| formula | system | theory | remark | N↑ − N↓ in the atom's Voronoi cell [electrons] |
|---|---|---|---|---|
| c-silicon | aluminum-oxygen pair (Al$_{\mathrm{Si}}$–O$_{\mathrm{i}}$), charge 0, spin 1/2, about Cs symmetry, nucleus: Si with 3 Si at 2.32 to 2.35 Å and 1 Al at 2.39 Å, 4.17 Å from the atom with the most spin, mean of 2 alike | DD-PBE0 on HSE06 geometries | this charge is never the stable one; probably depends on the cell's size; sensitive to the k-mesh | 0.027 |